* MoNiP in No. 189: DFT-r2SCAN formation energy -0.58 eV per atom